Simulation summary

Q: What does HISS give for Ag2 Cr1 In1 O4 [C2/m] (remark: not the ground state)?
A: The magnetic moment is 0.0 μB per atom.

Q: What does r2SCAN give for Pb3 S4 Sn1 [R-3m] (+2.4% (0001) biaxial strain)?
A: The lowest optical phonon at the zone centre (negative if imaginary) is -75.56 cm⁻¹.

Q: What does PBEsol give for Hg1 Mg1 Te4 Zn2 [I-4]?
A: The volume is 31 Å³ per atom.

Q: What does mBJ give for Ba2 Ca1 Se3 [P-3m1] (cell parameters taken from Ba2CaTe3)?
A: The theoretical band gap is 3.0 eV.

Task: estimate the PBEsol result for As1 Ca2 Na1 Rb1 Sb1 [P4mm] (remark: doubtful).
Answer: mean electronic relative permittivity 6.994 and long-wavelength refractive index (mean over directions) 2.645

Task: estimate the r2SCAN result for PdAl2 [Fm-3m] (+3.6% biaxial strain in the (001) plane).
Answer: volume 18 Å³ per atom

Q: What does HSE06+BSE give for cubic spinel Zn2GeO4 [Fd-3m]?
A: The refractive index at 589 nm with excitons is 2.013.
Experiment gives Zn2GeO4 (hexagonal, R-3) a refractive index of 1.802 (at 589 nm, along c).

Q: What does HSE06 give for orthorhombic BaSi2 [Pnma] (-1.6% biaxial strain in the (010) plane)?
A: The theoretical band gap is 1.3 eV.
When unstrained BaSi2 (Pnma) is measured, the band gap is 1.3 eV.

Task: estimate the PBEsol result for Al1 Ga2 In2 N5 [R3m] (remark: without LO-TO splitting).
Answer: highest zone-center phonon 747 cm⁻¹

Q: What does HSE06 give for Zr2CoSi2 [Immm] (on the lattice of Zr2PdSi2) (remark: without LO-TO splitting)?
A: The highest zone-center phonon is 352 cm⁻¹.

Task: estimate the r2SCAN+SOC result for SrGeF6 [Fm-3m] (+2.4% biaxial strain in the (111) plane).
Answer: energy relative to the unstrained cell 2.277 meV/atom and mean in-plane stress, positive in tension 0.831 GPa

Q: What does PET-MAD-S 1.6 (machine-learned potential) give for C1 Ge2 Pb2 Si1 [P3m1]?
A: The bulk modulus is 64 GPa.

Q: What does PET-MAD-S 1.6 (machine-learned potential) give for Mg1 Na1 P1 [P4/nmm]?
A: The volume is 21 Å³ per atom.

Task: estimate the PBEsol result for Ag1 Cu1 Ga2 S2 Te2 [C2].
Answer: formation energy -0.3 eV per atom

Q: What does r2SCAN give for Ni3 P4 Pd1 Ru4 [P-43m]?
A: The formation energy is -0.6 eV per atom.

Q: What does HISS give for Ca2 Ge2 Ni1 Ru1 [P-4m2]?
A: The theoretical band gap is 0.0 eV.